DFT results

PBEsol (partly with r2SCAN force constants) + T-matrix and Boltzmann transport predicts that Ce on Ga's site in wurtzite GaN in P63mc (charge +1, no free-carrier scattering, 1e20 defects/cm³, averaged over directions) (remark: the same calculation in r2SCAN missed its lab check on dopants that give free carriers; the defect's scattering is probably a little low) has a κ_lat at 300 K with the defect modeled as a pure force-constant perturbation of 95.4 W/(m K).

r2SCAN + T-matrix and Boltzmann transport predicts that interstitial Fe in beta-Ga2O3 in C2/m (charge +3, 5 unpaired electrons, no free-carrier scattering, averaged over directions) (remark: this method missed its lab check on dopants that give free carriers; the defect's scattering is probably a little low; leaves out scattering by the defect's spin or reorientation) has a lattice thermal conductivity (LTC) with 1 × 10^17 defects/cm^3 at T = 300 K of 18.7 W/(m K), a κ_L at 300 K with 1 × 10¹⁸ defects/cm³ of 18.6 W/(m K), a lattice thermal conductivity at 300 K for a defect concentration of 1 × 10¹⁹ cm⁻³ of 17.3 W/(m K), a κ_latt(300 K) at a defect concentration of 1×10²⁰ cm⁻³ of 12.0 W/(m K) and a lattice thermal conductivity at 300 K for a defect concentration of 1 × 10²¹ cm⁻³ of 5.72 W/(m K).